Computed values

When hexagonal LiBeAs (P6_3/mmc, #194) is calculated with DFT (r2SCAN) (remark: doubtful), the lattice thermal conductivity along the c axis at 300 K is 1.611 W/(m K). We ran DFT-LDA on LaNi4Al (Cmmm) and found that its volume is 13.9 Å³ per atom. We ran DFT-LDA on trigonal LiZrSe2 (P-3m1, #164) (under uniaxial strain of +1.5% in the [0001] direction) and found that its lowest optical phonon at the zone centre (negative if imaginary) is 147.6 cm⁻¹. We ran DFT (PBEsol) on TiNbCu3Al (Amm2) and found that its density of states within about 0.2 eV of the Fermi level is 0.835 states/eV per atom, its shear modulus (Hill average) is 38.76 GPa, its Young's modulus (Hill average) is 107.4 GPa, its Drude plasma energy (mean over directions) is 2.843 eV, its resistivity times mean free path, ρλ (mean over directions) is 16.34 10⁻¹⁶ Ω m² and its Poisson's ratio (Hill average) is 0.385. When cubic MgZrIrIn (F-43m, #216) is calculated with hybrid DFT (HSE06), the mean electron mass is 0.92 electron masses. When tetragonal Ca3BiBrCl2 (P4/mmm, #123) is calculated with r2SCAN+D4 (remark: without LO-TO splitting), the top optical phonon is 261 cm⁻¹. We ran DFT (r2SCAN) on rhombohedral WCu5 (R32, #155) and found that its net moment is 0.18 μB per atom. When orthorhombic Mn2Fe3 (Fmmm, #69) (at 12 GPa) is calculated with AM05, the computed band gap is 0.00 eV. We ran DFT-LDA on orthorhombic CsRbNa2Ti2O6 (Amm2, #38) and found that its mean electron mass is 1.38 electron masses. We ran DFT (r2SCAN) on orthorhombic BaZrAu2Ga2 (Amm2, #38) and found that its density of states within about 0.4 eV of the Fermi level is 0.379 states/eV per atom and its highest zone-centre vibration of the computed cell is 215.9 cm⁻¹. When monoclinic Ba2CuNiO4 (C2/m, #12) (-1% equibiaxial strain in (001)) is calculated with evGW0@r2SCAN, the computed band gap is 2.24 eV. We ran DFT-LDA on orthorhombic BaZn2O3 (Immm, #71) and found that its hole mass (harmonic mean over directions) is 0.887 m_e.